According to r2SCAN+rVV10, the (11-1) facet of γ-S has a surface energy of 0.1 J/m².